CsPF6 (R-3m, #166) by r²SCAN, of the electrons alone → refractive index 1.394, birefringence 0.014